When NaLiAl2Se4 (I-4) is calculated with r2SCAN, the ρ is 3.325 g/cm3, the average nearest-neighbour interatomic distance is 2.475 Å, the unit-cell parameter a is 6.249 Å, the lattice constant c is 10.22 Å and the mean bond length between the Al site and its 4 nearest neighbours is 2.393 Å.